Computed values

* Sr2CoTaO6 (Fm-3m): r²SCAN+U electrons per atom (filled shells, Co 3d) 7.1, band centre from the valence band top (filled shells, Co 3d) -2.23 eV, electrons per atom (filled shells, Ta 5d) 2.5, band centre from the valence band top (filled shells, Ta 5d) -3.86 eV, electrons per atom (filled shells, O 2p) 5.1, band centre from the valence band top (filled shells, O 2p) -2.43 eV
* tetragonal Zn3AgPt2 (P4/mmm): r²SCAN electrons per atom (filled shells, Pt 5d) 9.3, band centre from the Fermi level (filled shells, Pt 5d) -3.63 eV, electrons per atom (filled shells, Ag 4d) 9.9, band centre from the Fermi level (filled shells, Ag 4d) -5.52 eV, electrons per atom (filled shells, Zn 3d) 10, band centre from the Fermi level (filled shells, Zn 3d) -7.70 eV
* C13H5ClO9Ru3 (P-1): r²SCAN+rVV10 electrons per atom (filled shells, Ru 4d) 7.0, band centre from the valence band top (filled shells, Ru 4d) -2.90 eV, electrons per atom (filled shells, H 1s) 0.7, band centre from the valence band top (filled shells, H 1s) -5.50 eV, electrons per atom (filled shells, C 2p) 2.4, band centre from the valence band top (filled shells, C 2p) -5.57 eV
* triclinic C5H4Br13Cu5N (P-1): r²SCAN+rVV10 electrons per atom (filled shells, N 2p) 3.1, band centre from the valence band top (filled shells, N 2p) -7.52 eV, electrons per atom (filled shells, H 1s) 0.6, band centre from the valence band top (filled shells, H 1s) -7.19 eV, electrons per atom (filled shells, Cu 3d) 9.5, band centre from the valence band top (filled shells, Cu 3d) -2.39 eV
* tetragonal Sn5AsSe4 (I4/m): r²SCAN+rVV10 electrons per atom (filled shells, Sn 5s) 1.8, band centre from the Fermi level (filled shells, Sn 5s) -6.15 eV, electrons per atom (filled shells, Sn 5p) 1.8, electrons per atom (filled shells, As 4s) 1.7, band centre from the Fermi level (filled shells, As 4s) -10.79 eV, electrons per atom (filled shells, As 4p) 3.7
* rhombohedral Sn2Au3Y2 (R-3m): r²SCAN electrons per atom (filled shells, Sn 5p) 3.1, band centre from the Fermi level (filled shells, Sn 5p) -3.29 eV
* orthorhombic C4H4CdN10 (Pbcn): r²SCAN+rVV10 electrons per atom (filled shells, Cd 4d) 10, band centre from the valence band top (filled shells, Cd 4d) -7.33 eV, electrons per atom (filled shells, C 2p) 1.9, band centre from the valence band top (filled shells, C 2p) -6.53 eV, electrons per atom (filled shells, N 2p) 3.6, band centre from the valence band top (filled shells, N 2p) -5.12 eV
* monoclinic C5H2N2O6U (C2/c): r²SCAN+rVV10 electrons per atom (filled shells, O 2p) 4.5, band centre from the valence band top (filled shells, O 2p) -2.86 eV, electrons per atom (filled shells, N 2p) 3.6, band centre from the valence band top (filled shells, N 2p) -4.71 eV, electrons per atom (filled shells, H 1s) 0.6, band centre from the valence band top (filled shells, H 1s) -7.05 eV